| crystal | space group | case | method | remark | result |
|---|---|---|---|---|---|
| isolated Au adatom on Rh(111) under 1.5% biaxial tensile strain | - | - | RPBE | the same calculation in r2SCAN+rVV10 missed its lab check on metal adatoms | adsorption energy from the free atom (negative if bound) -2.476 eV |
| HfZrO4 | Cmmm | Ba on Hf's site, with the pure elements as reservoirs | HSE06 hybrid DFT | a hybrid suits this metal reservoir poorly; not checked against measurements | formation energy with Fermi level in mid gap 6.03 eV; most stable charge with Fermi level in mid gap -2 e; formation energy with Fermi level at valence band top (charge -2) 11.38 eV |
| dissociation step *SiH(CH$_{3}$)$_{3}$ → *SiH(CH$_{3}$)$_{2}$ + *CH$_{3}$ on F/Mo(110) with 10.7 F atoms per nm² already on the surface | - | supercell area of 1.12 nm² | rev-vdW-DF2 | this method missed its lab check on clean surfaces' barriers; the layer rearranges into a higher form than its reference, and a lower one may exist; the layer has a lower arrangement that the search missed; only an estimate, as no saddle converged | activation barrier from the adsorbed reactant 1.44 eV |
| wurtzite AlN | P63mc | Au on Al's site, charge -1, spin 1/2, about C3v symmetry, nucleus: N with 3 Al at 1.86 Å and 1 Au at 2.15 Å, 2.15 Å from the atom with the most spin | HSE06 hybrid DFT | - | principal ¹⁴N hyperfine value (smallest in size) 5.97 MHz; principal ¹⁴N hyperfine value (middle in size) 5.97 MHz; principal ¹⁴N hyperfine value (largest in size) 51.8 MHz; core-polarization part of the isotropic ¹⁴N hyperfine coupling -15.1 MHz |
| interstitial H near the HfO$_{2}$/Si(001) interface | - | 7.9 Å inside the Si at interface 2, the lower (001) face against HfO$_{2}$, bonds to 2 Si in the +1 charge state and to 1 Si in the -1 charge state | HISS | one site in one model; its depth differs with its charge; the same calculation in HSE06 missed its lab check | effective correlation energy U (charge 0) -0.09 eV |
| WOCl$_{4}$_ad on the Si termination of tetragonal WSi$_{2}$(112) already bearing Cl adatoms at an areal density of 6.4 nm⁻² | - | supercell area of 1.24 nm² | rev-vdW-DF2 | this method missed its lab check on clean surfaces; the surface itself rearranges; the layer has a lower arrangement that the search missed; may include a further rebuilding of the surface | adsorption energy (negative if bound) -0.50 eV |
| bare β-Mo2N(001) | - | etch step *NH + HCl(g) → Cl (on 2 Mo) + *NH-H (HCl splitting its H-Cl bond; once the site has reacted with 1 HCl), 1.44 nm² cell | r2SCAN+rVV10 | r2SCAN+rVV10's magnetism here may be an artefact; the saddle covers only a later part of the step; the surface is metastable, as it has a lower form | Bader charge of the reacting N atom at the transition state -1.25 e; Bader charge of the reacting Mo atom at the transition state 0.88 e; Bader charge of the reacting Cl atom at the transition state -0.65 e; Bader charge of the reacting H atom at the transition state -0.07 e |
| cassiterite (stannic oxide) | - | aluminum-tantalum pair ($\mathrm{Al_{Sn}}$–$\mathrm{Ta_{Sn}}$), most favourable atomic arrangement for each defect charge | HSEsol | not checked against measurements | relaxation volume (charge 0) -9.5 Å³; slope of the formation energy with tensile biaxial strain in the (001) plane (charge 0) 105 meV/%; slope of the formation energy with tensile strain under uniaxial stress along [100] (charge 0) 21 meV/% |
| a-Ru$_{36}$Ta$_{24}$N$_{40}$ | - | formed by rapid cooling of the melt | DFT (PBEsol) | its elements have begun to separate, so it may depend on the cell's size; a learned potential made the glass | density 11.4 g/cm³ |
| amorphous ternary oxide containing indium and gallium in a mole ratio of 1 to 1 | - | O atom (neighbours Ga at 1.84 Å (which has 4 O), Ga at 1.88 Å (3 O), In at 2.17 Å (6 O); 2.49 Å from the defect) at an O vacancy (charge 0; the missing O was bonded to 1 In and 2 Ga; nearest metals Ga at 1.5 Å, In at 1.6 Å, Ga at 2.6 Å, Ga at 3.3 Å and In at 3.4 Å) | HSE06 ΔSCF on r2SCAN geometries | not checked against measurements; a learned potential made the glass | core-level O 1s binding-energy shift (relative to its element's mean in the defect-free film) 0.03 eV |
| wurtzite gallium(III) nitride | - | beryllium at an interstitial site, charge +2, atom: N with 1 Be at 1.68 Å and 4 Ga at 2.03 to 2.10 Å, 1.7 Å from the defect | PBEsol ΔSCF on r2SCAN geometries | such values missed their lab check | core-level N 1s binding-energy shift (relative to the perfect crystal) 1.33 eV |
| the reaction Al(CH3)Cl* → AlCl* + CH3* on Al/Ru-terminated RuAl(110) | - | - | harmonic transition-state theory on optB88-vdW//rev-vdW-DF2 | the same calculation in rev-vdW-DF2 missed its lab check on barriers | log10 of the forward rate constant in s⁻¹ (200 °C) 9.7; log10 of the forward rate constant in s⁻¹ (300 °C) 10.1; log10 of the forward rate constant in s⁻¹ (400 °C) 10.3; log10 of the backward rate constant in s⁻¹ (300 °C, per site at unit coverages) 10.6 |
| hexagonal wurtzite Al$_{0.67}$Sc$_{0.33}$N(0001) slab between the Ti-terminated (111) surfaces of two TiN electrodes shorted together | - | thickness 8 cation planes, minority-cation zigzag chains, B1 TiN at the film's in-plane lattice, abrupt single-domain model, top electrode's interfacial metal atoms all swapped for Nb, P pointing down, away from the top interface | TASK on r2SCAN+rVV10 geometries | not checked against measurements; the electrode is strained by up to 5.6% | shift of the top interface's electron barrier from the unmodified interface's 0.02 eV |
| tantalum mononitride (TaN) | P$\bar{6}$m2, no. 187 | vacancy-assisted platinum migration, N-site substitutional–vacancy pair, vacancy also on the N site | PBEsol on r2SCAN geometries | not checked against measurements; the host rearranges differently round the pair and the lone vacancy | solute-vacancy binding energy (positive if they attract) 1.06 eV |
| Cu2O | Pn-3m | interstitial H, net spin 0 μB at charge +1 and 1 μB at charge 0, in a metastable form at charge 0 | HISS | one vibration describes it poorly; from an extrapolated curve; such barriers missed their lab check, and real ones can be far lower | Marcus capture barrier (electron capture at charge +1) 0.03 eV; Marcus capture barrier (hole capture at charge 0) 0.32 eV |
| alpha-quartz silicon dioxide | P3$_{2}$21, no. 154 | gallium-germanium pair ($\mathrm{Ga_{Si}}$–$\mathrm{Ge_{Si}}$), charge 0, spin 1/2, about C1 symmetry, nucleus: O with 1 Ge at 1.81 Å and 1 Ga at 2.01 Å, with the most spin | r2SCAN on HSE06 geometries | HSE06, which gave the structure, may spread the hole too far | quadrupole coupling eQVzz/h of ¹⁷O -10.8 MHz; net spin on the atom (in its Voronoi cell) 0.766 electrons |
| the reaction CH3OH* → CH2OH* + H* on Ir(111) precovered with 2.5 Me-amd per nm² | - | 1.61 nm² cell, Me-amd: N,N'-dimethylacetamidinate | r2SCAN+rVV10//rev-vdW-DF2 | the same calculation in rev-vdW-DF2 missed its lab check on clean surfaces' barriers | activation barrier from the adsorbed reactant 0.72 eV; reverse activation barrier from the separately adsorbed products 0.98 eV; energy of the transition state relative to the gas-phase reactant -0.04 eV |
| unpassivated MgO(100) surface | - | ligand transfer O* + BBr3 → O-BBr2* + Br*, which hands Br to a top Mg atom (originally bonded to 5 O), 1.41 nm² supercell | r2SCAN+rVV10 | the saddle may be that of another motion | Br-Mg distance at the transition state (a bond that the reaction forms) 3.02 Å; B-O distance at the transition state (a bond that the reaction forms) 1.33 Å; B-Br distance at the transition state (a bond that the reaction breaks) 4.73 Å; lower bound on the transition state's imaginary frequency 21 cm-1 |
| C | Fd-3m | O on C's site next to O on C's site, charge -1, Cs but nearly C2h symmetry | PBEsol at r2SCAN's lattice | - | mean distance from O to 2 C neighbours (for the defect's O with the shorter distance to its nearest C) 1.384 Å; mean distance from O to 2 C neighbours (for the defect's O with the longer distance to its nearest C) 1.384 Å |
| amorphous 2:1:3 indium-gallium-zinc oxide | - | Ga atom (bonded to 4 O; 2.75 Å from the defect) at an O vacancy holding two H (charge 0; as two H on metals; the missing O was bonded to 3 In and 1 Zn; nearest metals In at 2.0 Å, In at 2.1 Å, Zn at 2.5 Å, In at 2.6 Å and Zn at 3.2 Å) | r2SCAN meta-GGA | such values missed their lab check; a learned potential made the glass | quadrupole coupling C_Q of ⁷¹Ga 17.3 MHz; field-gradient asymmetry η 0.40 |
| one He atom on free-standing monolayer 1H-WS2 with a vacancy of one W and three of its S neighbours (cut from the upper face) | - | - | transition-state theory on HSE06-D3(BJ) on r2SCAN+rVV10 geometries | not checked against measurements; the defect has reconstructed, with an atom moved to another site; rough, by a factor of ten or more; no tunnelling | log10 of the rate of crossing the barrier through the sheet in s⁻¹ (per opening, from the gas at 1 bar, 25 °C) -28.6; log10 of the rate of crossing the barrier through the sheet in s⁻¹ (per opening, from the gas at 1 bar, 400 °C) -8.8 |
| pre-reactive complex for gas-phase ligand exchange between SiH(OCH$_{3}$)$_{3}$ and BH$_{3}$ to form SiH$_{2}$(OCH$_{3}$)$_{2}$ and BH$_{2}$OCH$_{3}$ | - | S = 0 | ωB97X-D3(BJ) | - | entropy at 298 K and 1 bar relative to the separated reactants -160.0 J/(mol K); total Hirshfeld charge on the first reactant's atoms 0.34 e |
| Ti substituted for Si at the coincidence heterointerface between (110)-oriented tetragonal MoSi$_{2}$ and (0001)-oriented β-Si$_{3}$N$_{4}$ | - | interfacial solute density of one atom per 0.53 nm², 3:1 surface cells in coincidence at 29.9°, Si$_{3}$N$_{4}$ side strained by 3.1% and 2.8% | RPBE | the same calculation in r2SCAN missed its lab check; an idealized interface, with no sites tried inside the Si3N4; the fracture surfaces are metastable | Rice-Wang change in the work of separation per solute atom (negative if embrittling) (solute on the MoSi2 fracture surface) 0.45 eV |
| zinc-blende gallium(III) arsenide | F$\bar{4}$3m, no. 216 | titanium dopant on a gallium site, charge -1, spin 1, about Td symmetry, nucleus: Ti with 4 As at 2.54 Å, part of the defect and with the most spin | DD-PBE0 on HSE06 geometries | transition-metal guests' couplings missed their lab check; much of the isotropic part may be the PAW potential's error; the orbital term is left out, and may be large | isotropic ⁴⁷Ti hyperfine coupling a 17.5 MHz |